m-ZrO2, (F_{O}–F_{i}) defect complex, charge +1, spin 1/2, on the O site with 3 Zr at a mean 2.09 Å, about C1 symmetry, nucleus: F with 1 O at 2.09 Å, 3 Zr at 2.18 to 2.63 Å and 1 F at 2.24 Å, part of the defect, 2.09 Å from the atom with the most spin
functional: DFT-HSE06
remark: in a test radical the isotropic part was over 25% off the all-electron value
isotropic part of the fluorine-19 hyperfine coupling: 275 MHz
¹⁹F dipolar hyperfine coupling T (A∥ = A_iso + 2T): 258 MHz

alpha-Al2O3, (F_{O}–F_{O}) defect complex, charge +1, spin 1/2, about C2 symmetry, nucleus: F with 2 Al at 1.80 to 1.86 Å, part of the defect, 2.38 Å from the atom with the most spin, mean of 2 alike
functional: DFT-HSE06
remark: this charge is never the stable one; in a test radical the isotropic part was over 25% off the all-electron value
isotropic part of the fluorine-19 hyperfine coupling: 1416 MHz
¹⁹F dipolar hyperfine coupling T (A∥ = A_iso + 2T): 104 MHz